Computed values

compound & space group & case & method & remark & result \\
\hline
H3O⁺-assisted cleavage of the Ga–O bond by HF in water for the GaF2(H2O)-OGa(OH)2(H2O) cluster model of Ga2O3 & - & explicit solvation by 3 extra waters, 1 molar etchant in preassociated form, bond from metal to entering group formed first & B3LYP-D4/C-PCM & this method missed its lab check; the metal has fewer neighbors than in many solids, so may react far more easily than its film; the metal may hold too few waters; ωB97M-V's barriers on metals are below measured ones; forms with a further bridge, which can be much lower, were left out & Gibbs energy rise at 25 °C (between the two points that set ωB97M-V's barrier) 37.7 kJ/mol \\
elementary step CH2NH* + * → CHNH* + H* on Ru(10-11) & - & - & rev-vdW-DF2 & this method missed its lab check & activation barrier from the adsorbed reactant 0.11 eV; energy of the transition state relative to the gas-phase reactant -2.33 eV \\
amorphous form of Ga2O3 & - & O atom (neighbours Ga at 1.87 Å (which has 4 O), Ga at 1.89 Å (4 O), Ga at 1.90 Å (5 O); 2.65 Å from the defect) at an O vacancy (charge 0; the missing O was bonded to 3 Ga; nearest metals Ga at 1.5 Å, Ga at 1.6 Å, Ga at 2.5 Å, Ga at 3.3 Å and Ga at 3.3 Å), 1 eV line broadening, absolute energy scale set by the measured peak of ZnO & r2SCAN with a full core hole & not checked against measurements; a learned potential made the glass & peak cross-section of the O K-edge absorption (1st of 4 peaks) 1.58 Mb; peak cross-section of the O K-edge absorption (2nd of 4 peaks) 0.70 Mb; peak cross-section of the O K-edge absorption (3rd of 4 peaks) 0.67 Mb; peak cross-section of the O K-edge absorption (4th of 4 peaks) 0.38 Mb \\
(2×1) phase of H-covered Si(001) & - & reaction Ge2H6(g) + H* → GeH3* + GeH4(g) (exchange with a surface group; the molecule's Ge atom gives one of its own H atoms to the leaving group, and takes the surface's) at a surface Ge atom next to Si, 2.36 nm² slab cell & rev-vdW-DF2//r2SCAN+rVV10 & not checked against measurements & activation barrier (from the adsorbed state) 1.43 eV; transition-state energy (relative to the separated reactants) 1.09 eV; reverse barrier (from the adsorbed products) 1.59 eV; overall barrier (largest rise from any state to a later one, desorption included) 1.43 eV \\
non-crystalline In-Zn oxide of metal composition In:Zn = 1:3 & - & O atom (neighbours Zn at 1.98 Å (which has 4 O), In at 2.06 Å (5 O), Zn at 2.07 Å (4 O), In at 2.17 Å (5 O); 3.47 Å from the defect) at an O vacancy (charge +2; the missing O was bonded to 1 In and 3 Zn; nearest metals Zn at 1.7 Å, In at 2.0 Å, Zn at 2.6 Å, Zn at 3.1 Å and Zn at 3.2 Å) & r²SCAN & not checked against measurements; a learned potential made the glass; without the cell's charged background, about 0.2 eV higher per unit of positive charge; with the core hole its sign may differ & initial-state O 1s binding-energy shift (relative to its element's mean in the defect-free film) -0.51 eV; initial-state O 1s binding-energy shift (relative to the same atom without the defect) -0.42 eV \\
adsorption of HfCl4 on bare hexagonal La2O3(0001) & - & molecularly adsorbed at 0.83 per nm² & r2SCAN+rVV10 & - & net Bader charge on the adsorbate -0.31 e; vacuum level shift on adsorption 0.97 eV \\
InGaZnO4 & P2/m & Si on Ga's site next to interstitial O, Ga and Zn ordered in rows, charge -1, C1 symmetry, local vibrational mode: the highest of 4 & r²SCAN & - & share of the mode's kinetic energy (on the defect's O) 0.57; share of the mode's kinetic energy (on an O 1.66 Å from the defect's Si) 0.22; share of the mode's kinetic energy (on the defect's Si) 0.08; share of the mode's kinetic energy (on an O 1.70 Å from the defect's Si) 0.05; share of the mode's kinetic energy (on a nearby O) 0.03 \\
gas-phase reaction Be(NEtMe)2 → Be(NEtMe) + NEtMe & - & - & ωB97M-V//PBE0-D3(BJ) & not checked against measurements & bond dissociation enthalpy at 298 K 442.3 kJ/mol; Gibbs energy of reaction at 298 K and 1 bar 385 kJ/mol; Gibbs energy of reaction at 500 K and 1 bar 344 kJ/mol; Gibbs energy of reaction at 700 K and 1 bar 303 kJ/mol \\
bare MgO(100) & - & reaction MgCl2(PMe3)2* + 2 H* (on O) → Mg vacancy holding 2 H + MgCl2(PMe3)2(g) at a top Mg atom (originally bonded to 5 O), 1.41 nm² cell & r2SCAN+rVV10 & not checked against measurements; a state may be metastable & desorption energy of the etch product 2.73 eV \\
an isolated pair of neutral Li and Nb atoms & - & lowest electronic state found, relative to the separate atoms & scalar-relativistic r2SCAN & not checked against measurements & interaction energy (1.4 Å apart) 5.954 eV; interaction energy (1.5 Å apart) 3.919 eV; interaction energy (1.6 Å apart) 2.463 eV; interaction energy (1.8 Å apart) 0.699 eV; interaction energy (2 Å apart) -0.210 eV; interaction energy (2.2 Å apart) -0.660 eV \\
RhAl & #221 & 0.2 at.% Rh-rich & PBEsol + dilute-defect thermodynamics & the same calculation in r2SCAN missed its lab check on diffusion in compounds & effective activation energy at 300 °C of diffusion by the Al vacancy, formation plus migration 2.11 eV; effective activation energy at 300 °C of diffusion by the Rh vacancy, formation plus migration 5.41 eV; effective activation energy at 300 °C of diffusion by the Al antisite-vacancy pair, formation plus migration 10.30 eV; effective activation energy at 300 °C of diffusion by the Rh antisite-vacancy pair, formation plus migration 2.54 eV; effective activation energy at 300 °C of diffusion by the divacancy, formation plus migration 4.00 eV; effective activation energy at 300 °C of diffusion by the Rh interstitial, formation plus migration 6.63 eV \\
MFM capacitor at 0 V (ferroelectric: tetragonal P4mm PbTiO3 (001), both electrodes: Pt (001)) & - & 17 cation planes thick, ending in TiO2, fcc Pt strained to fit the film, abrupt single-domain model, with Sn in place of all the outermost cations at its top interface, polarized away from the top interface & r2SCAN+rVV10 & not checked against measurements & out-of-plane polarization in the film's middle as a share of the bulk's 99 % \\